| formula | space group | system | method | result |
|---|---|---|---|---|
| HgCdZn$_{2}$Te$_{4}$ | I$\bar{4}$2m, #121 | - | r2SCAN+rVV10 | volume 31 Å³ per atom |
| La$_{2}$PtGe$_{2}$ | I4$_{1}$md, #109 | - | DFT (PBEsol) | density 8.58 g/cm³; states at Fermi level 0.81 per eV per atom |
| MnO(100) slab | I$\bar{4}$m2, #119 | - | DFT (r2SCAN) | surface energy 1.1 J/m² |
| Hf$_{6}$Zr$_{2}$C | R3m, #160 | - | DFT (r2SCAN) | volume 21 Å³ per atom |
| CoNi$_{2}$Zn | I4/mmm, #139 | - | DFT (r2SCAN) | volume 11 Å³ per atom |
| TiSiOF$_{6}$ | Cc, #9 | - | r2SCAN+rVV10 | computed least direct gap 2.42 eV |
| MnCo2B | Amm2 | (011) surface | DFT (r2SCAN) | surface energy 2.0 J/m² |
| SrLaMnRhO$_{6}$ | R3, #146 | - | r2SCAN+U | bulk modulus 179 GPa |
| W$_{6}$B | Cmcm, #63 | - | DFT (r2SCAN) | formation energy -0.1 eV per atom |
| Ca11Fe2O14 | P-3m1 | - | r2SCAN+U | net magnetic moment 0.0 μB per atom |
| Ti2CoPd5 | I4/mmm | (301) surface | DFT (r2SCAN) | surface energy 2.0 J/m² |
| Fe$_{3}$CoAl$_{4}$ | P1, #1 | - | DFT (r2SCAN) | volume 13 Å³ per atom |